Computed values

compound, symmetry, functional, plasma energy [eV], RMS Fermi velocity [×10⁵ m/s], λ × ρ_0 [×10⁻¹⁶ Ω m²], minimum plasma frequency [eV], maximum plasma energy ħω_p [eV], ρλ product along the best axis [×10⁻¹⁶ Ω m²]
Nb6RhPd, I4/mmm, DFT (r2SCAN), 4.33, 3.41, 10.0, 3.69, 4.62, 9.01